Calculations on the reaction [C6H6N]* + Ta(NtBu)(NMe2)3 → NMe2* + [C6H6N]Ta(NtBu)(NMe2)2 (Ta(NtBu)(NMe2)3 = (tert-butylimido)tris(dimethylamido)tantalum) at a full inhibitor layer of aniline (bound by aniline → C6H6N* + ½ H2; 5.4 per nm²), less one molecule per cell, on clean Cu(111) (1.48 nm² slab cell, gas phase at 10 Pa) with transition-state theory on rev-vdW-DF2//r²SCAN+rVV10 (remark: not checked against measurements; a surface atom is drawn up, over an unknown barrier; no saddle was found; the products lie above the transition state; with estimated vibrations) yield a log10(r_net / s⁻¹) per site at 150 °C, competing reactions neglected of -18.6, a log10(r_net / s⁻¹) per site at 250 °C, competing reactions neglected of -14.7 and a log10(r_net / s⁻¹) per site at 350 °C, competing reactions neglected of -12.0.